Computed values

We ran scalar-relativistic r2SCAN on the Li + Sb system (two neutral atoms in free space) (lowest-energy state found, separate α and β spatial orbitals) and found that its expectation value of S² (1.4 Å apart) is 0.00, its expectation value of S² (1.5 Å apart) is 0.00, its expectation value of S² (1.6 Å apart) is 2.01, its expectation value of S² (1.8 Å apart) is 2.01, its expectation value of S² (2 Å apart) is 2.01 and its expectation value of S² (2.2 Å apart) is 2.01. We ran scalar-relativistic r2SCAN on the Xe + Au system (two neutral atoms in free space) (lowest-energy state found, separate α and β spatial orbitals) and found that its expectation value of S² (0.9 Å apart) is 1.23, its expectation value of S² (1 Å apart) is 0.76, its expectation value of S² (1.1 Å apart) is 0.75, its expectation value of S² (1.2 Å apart) is 0.75, its expectation value of S² (1.3 Å apart) is 0.75 and its expectation value of S² (1.4 Å apart) is 0.75. When the Y + Nb system (two neutral atoms in free space) (lowest-energy state found, separate α and β spatial orbitals) is calculated with scalar-relativistic r2SCAN, the expectation value of S² (0.3 Å apart) is 1.00, the expectation value of S² (0.4 Å apart) is 2.00, the expectation value of S² (0.45 Å apart) is 0.00, the expectation value of S² (0.5 Å apart) is 0.00, the expectation value of S² (0.6 Å apart) is 0.00 and the expectation value of S² (0.7 Å apart) is 0.00. When the H + Re system (two neutral atoms in free space) (lowest-energy state found, separate α and β spatial orbitals) is calculated with scalar-relativistic r2SCAN, the expectation value of S² (0.3 Å apart) is 6.02, the expectation value of S² (0.35 Å apart) is 6.02, the expectation value of S² (0.4 Å apart) is 6.02, the expectation value of S² (0.45 Å apart) is 6.02, the expectation value of S² (0.5 Å apart) is 6.02 and the expectation value of S² (0.6 Å apart) is 6.03. When the Na + Xe system (two neutral atoms in free space) (lowest-energy state found, separate α and β spatial orbitals) is calculated with scalar-relativistic r2SCAN (remark: the basis may hold a barely bound electron too tightly), the expectation value of S² (0.35 Å apart) is 0.75. We ran scalar-relativistic r2SCAN on the Sc + Kr system (two neutral atoms in free space) (lowest-energy state found, separate α and β spatial orbitals) and found that its expectation value of S² (3.25 Å apart) is 1.25 and its expectation value of S² (3.5 Å apart) is 1.23. When the B + Os system (two neutral atoms in free space) (lowest-energy state found, separate α and β spatial orbitals) is calculated with scalar-relativistic r2SCAN, the expectation value of S² (0.5 Å apart) is 0.75, the expectation value of S² (0.6 Å apart) is 0.75, the expectation value of S² (0.7 Å apart) is 0.75, the expectation value of S² (0.8 Å apart) is 0.75, the expectation value of S² (0.9 Å apart) is 0.75 and the expectation value of S² (1 Å apart) is 0.93. We ran scalar-relativistic r2SCAN on the Ne + Cs system (two neutral atoms in free space) (lowest-energy state found, separate α and β spatial orbitals) (remark: the basis may hold a barely bound electron too tightly) and found that its expectation value of S² (0.35 Å apart) is 0.75. When an isolated pair of neutral Mg and Os atoms (lowest electronic state found, spin-unrestricted) is calculated with scalar-relativistic r2SCAN, the expectation value of S² (0.25 Å apart) is 0.00, the expectation value of S² (0.3 Å apart) is 0.00, the expectation value of S² (0.35 Å apart) is 0.00, the expectation value of S² (0.4 Å apart) is 0.00, the expectation value of S² (0.45 Å apart) is 0.00 and the expectation value of S² (0.5 Å apart) is 0.00. When the Zn + Kr system (two neutral atoms in free space) (lowest-energy state found, separate α and β spatial orbitals) is calculated with scalar-relativistic r2SCAN, the expectation value of S² (3.25 Å apart) is 0.00 and the expectation value of S² (3.5 Å apart) is 0.00. When the Ar + As system (two neutral atoms in free space) (lowest-energy state found, separate α and β spatial orbitals) is calculated with scalar-relativistic r2SCAN, the expectation value of S² (3 Å apart) is 3.75, the expectation value of S² (3.25 Å apart) is 3.75 and the expectation value of S² (3.5 Å apart) is 3.75. We ran scalar-relativistic r2SCAN on the Sn + Ir system (two neutral atoms in free space) (lowest-energy state found, separate α and β spatial orbitals) and found that its expectation value of S² (0.9 Å apart) is 0.76, its expectation value of S² (1 Å apart) is 0.76, its expectation value of S² (1.1 Å apart) is 0.76, its expectation value of S² (1.2 Å apart) is 0.76, its expectation value of S² (1.3 Å apart) is 0.76 and its expectation value of S² (1.4 Å apart) is 0.76.